Calculated properties

DFT (r2SCAN) predicts that a freestanding 1.32-nm-thick (0001)-oriented thin film of NbSi₂ (P6₂22, hexagonal) (6-atomic-layer-thick film) has a relaxed interlayer distance between layers 1 and 2 from the top of 2.193 Å, a relaxed interlayer distance between layers 2 and 3 from the top of 2.206 Å and a relaxed interlayer distance between layers 3 and 4 from the top of 2.197 Å. DFT (r2SCAN) predicts that a freestanding 1.81-nm-thick (112)-oriented thin film of AsNb (I4₁md, tetragonal) (16 atomic planes, top and bottom surfaces differ, upper one terminated by Nb) (remark: magnetic here, unlike the bulk, perhaps spuriously; the density wasn't fully converged) has an optimized spacing between atomic layers 1 and 2 counted from the top surface (negative since the layers have crossed) of -0.080 Å, a relaxed interlayer distance between layers 2 and 3 from the top of 2.054 Å and a relaxed interlayer distance between layers 3 and 4 from the top of 0.510 Å.